Computed values

Crystal; Symmetry; System; Method; Remark; Ionization potential (IP) [eV]; experiment
SSe3W2; Cm, no. 8; 2D sheet, 1-layer slab; optB88-vdW; doubtful; 5.22; -
O10PdPtTe4; P-1, no. 2; 2D sheet, 1-layer slab; HSE06 hybrid DFT; -; 5.11; -
bismuth niobium vanadium oxide (Bi2NbVO8); I-4m2, no. 119; (100) slab, 11.1 Å thick film; DFT-LDA; -; 7.59; -
WZ AsIn; -; (11-20) slab, 6.4 Å thick film; DFT (PBEsol); -; 5.25; AsIn (F-43m): ionisation energy 5.3 eV (photoemission threshold)
BiGeSbTe4; Pm, no. 6; 2D sheet, 2-layer stack; r2SCAN+rVV10; doubtful; 4.25; -
S2Se2SiSn; -; 2D sheet; DFT (PBE); doubtful; 6.04; -
Ge-I; -; (001) slab, 17.3 Å layer with hydrogen surface passivation; LAK; -; 4.70; -
indium bromide (InBr); Cmcm, no. 63; 2D sheet, 1-layer slab; rev-vdW-DF2; -; 5.21; -
Pb2SSe; P4mm, no. 99; (110) slab, 15.3 Å thick film; r2SCAN meta-GGA; -; 4.56; -
tungsten niobium rhenium sulfide (W2NbReS8); -; 2D sheet; DFT-LDA; -; 6.06; -
zirconium titanium selenide (Zr3TiSe8); Pmm2, no. 25; 2D sheet, 1-layer slab; DFT-LDA; doubtful; 5.73; -
anti-Ruddlesden–Popper As2Ca4O; -; (100) slab, 9.0 Å thick film; DFT (PBEsol); -; 3.05; -